formula	symmetry	case	theory	remark	result
L10 ZnPt	P4/mmm	-	r2SCAN	not checked against measurements	Pt s-orbital share of the PDOS at EF 15 %; PDOS_Pt-p(EF)/ΣPDOS(EF) 13 %; Pt d-orbital share of the PDOS at EF 44 %; Zn s-orbital share of the PDOS at EF 14 %; PDOS_Zn-p(EF)/ΣPDOS(EF) 13 %; Zn d-orbital share of the PDOS at EF 2 %
Gd,Nb co-doped antipolar orthorhombic Pbca ZrO2 with 3.12% Gd and 3.12% Nb on the cation sites	-	relaxed lattice parameters and positions (zero stress), one Zr30GdNbO64 SQS, no configurational averaging	r2SCAN+rVV10	-	ECN of Gd 6.9; mean interatomic distance from Gd to its bonded neighbors 2.295 Å; ECN of Zr 6.8; mean interatomic distance from Zr to its bonded neighbors 2.150 Å; ECN of Nb 6.6; mean interatomic distance from Nb to its bonded neighbors 2.051 Å
chlorine-covered α-cristobalite SiO2(101) at 4.9 Cl atoms/nm²	-	etch step (*O)3SiCl + HF(g) + HF(g) → (*O)3SiF + HCl(g) + HF(g) (HF replacing Cl, with a second HF as the proton's relay), 1.63 nm² supercell	transition-state theory on HSE06-D3(BJ)//r2SCAN+rVV10 with a CCSD(T) cluster correction	r2SCAN+rVV10 missed its lab check on barriers	log base 10 of the per-second reaction rate constant of the adsorbed species at 25 °C -10.6; log base 10 of the per-second reaction rate constant of the adsorbed species at 250 °C -1.4; log base 10 of the per-second reaction rate constant of the adsorbed species at 600 °C 3.4
(01-12) InF3	-	reaction InCl2* + F* + SiCl4(g) → InCl3* + SiFCl3(g) at a top In atom (originally bonded to 6 F), surface unit cell of 1.17 nm²	rev-vdW-DF2//r2SCAN+rVV10	not checked against measurements; a state may be metastable	ΔE_uptake of the ligand -0.43 eV
Ge (Fd-3m) with P on 0.781% of the Ge sites (3.4×10²⁰ cm⁻³)	-	periodic array of neutral dopants, at the undoped r2SCAN lattice, no spin-orbit coupling, conduction band edge taken at L	TASK on r2SCAN geometries	the same calculation in HSE06 missed its lab check; the band edge that is followed isn't the host's outermost in this method	calculated band-gap change ΔEg for jellium electron doping of the pure host to the same carrier concentration -0.006 eV
SiMe3(NHSiMe3) adsorbed on bare W(110)	-	adsorbed as the whole molecule, 0.88 per square nanometre	r2SCAN+rVV10	this method missed its lab check; at best metastable, as a reacted form is lower in r2SCAN+rVV10	adsorption energy (negative if bound) -1.02 eV
trisilylamine adsorbed on TiN(111), with a full layer of O in the places of the next N	-	adsorbed as the whole molecule, 1.08 per square nanometre	r2SCAN+rVV10	an idealized termination	surface distortion energy 0.00 eV; molecular deformation energy on adsorption 0.06 eV; interaction energy of the deformed adsorbate and surface -0.58 eV; nonlocal vdW term of the adsorption energy -0.43 eV
reaction HCl* → Cl* + H* on Si-terminated tetragonal MoSi2(112) precovered with 3.2 Cl per nm²	-	1.24 nm² surface supercell	harmonic transition-state theory on optB88-vdW//rev-vdW-DF2	the same calculation in rev-vdW-DF2 missed its lab check on clean surfaces' barriers; any barrier to entering the layer is left out	log10 of the probability of reaction per impinging gas molecule at 300 °C, provided the layer does not block it -1.7
the first intermediate in the aqueous cleavage of the B-N bond of B(OH)2-NHB(NH2)2 (a cluster model of boron nitride) by OH⁻	-	3 further explicit waters, etchant at 1 mol/L, associative path; at this point: adduct	ωB97M-V/SMD//B3LYP-D4	-	WBI(B–N_leaving) 0.80; IAO atomic charge at the B centre 0.83 e; intrinsic atomic orbital (IAO) charge of the departing nitrogen -0.86 e
1L SnS2 on 1L GaS with parallel alignment and AbbA-CaB stacking order	-	site letters run upward, cations lowercase and anions uppercase, layers constrained to equal in-plane lattice constants	LDA	not checked against measurements	valence band maximum with respect to the top-surface vacuum level -6.228 eV; E_CBM w.r.t. the vacuum above the top surface -5.385 eV
GaInZnO4	R3m	P substituting for Ga, modeled as ordered, 1 x 10^20 defects per cm^3 of charge +2, ignoring phonon scattering by free carriers, mean over all directions	PBEsol (partly with r2SCAN force constants) + T-matrix and Boltzmann transport	the same calculation in r2SCAN missed its lab check on dopants that give free carriers; the defect's scattering is probably a little low; the real, disordered material conducts heat much less well; probably a little high, from the phonon mesh	lattice thermal conductivity suppression (1 − κL/κL,0) at 300 K 13 %; defect contribution to the thermal resistivity at 300 K 6.6 m K/kW
cyclo-CH(SiI)CHCHCHCH_ads at the Co/Si-terminated CoSi(100) surface	-	-	RPBE//rev-vdW-DF2	the same calculation in rev-vdW-DF2 missed its lab check	ΔEf [HI(g)/SiH4(g)/CH4(g)/H2(g) reference] 5.08 eV